Calculated properties

At the DFT (r2SCAN) level, a (101)-oriented surface of tetragonal Ta₅Rh₄Pt (P4/mmm) (5.6 Å thick film) shows a surface energy of 2.76 J/m².

At the r²SCAN+SOC level, a silicon-for-antimony substitution (Si_Sb) (next to 3 Al and 1 Ga) in triclinic Ga₆AlAs₅Sb₂ (P1) (sublattice concentration 1/6) (remark: doubtful: it includes the strain energy of another functional's geometry) shows a ΔE_sub of 0.69 eV.

At the MS-B86bl level, a (11-20)-oriented surface of hexagonal MgLaAg₂ (P6₃/mmc) (9.6 Å thick film) (remark: doubtful: it includes the strain energy of another functional's geometry) shows a surface energy of 0.85 J/m².

According to HISS, a (11-20)-oriented surface of trigonal LiRaFeF₆ (P312) (5.3 Å thick film) has a largest atomic spin magnetic moment of 4.244 μ_B.

At the hybrid DFT (HSE06) level, NaAgN2O4 (Fdd2) shows a calculated bandgap of 3.70 eV.

At the TASK level, a germanium-for-silicon substitution (Ge_Si) in CdI2-type SiS₂ (P-3m1) (sublattice concentration 1/9) shows a calculated largest spacing between adjacent energy levels near the Fermi level of 2.048 eV and a calculated ε(lowest unoccupied) − ε(highest occupied) of 2.048 eV.

At the DFT (r2SCAN) level, a (111)-oriented surface of cubic Cr₂Pt₆B (Fm-3m) (9.2 Å thick film) shows a surface energy of 1.75 J/m².

At the hybrid DFT (HSE06) level, the (100) surface of LuCo2Ge2 (I4/mmm) (3.9 Å film) shows a mean density of states in a window of roughly ±0.2 eV centred on E_F of 0.552 states/eV per atom.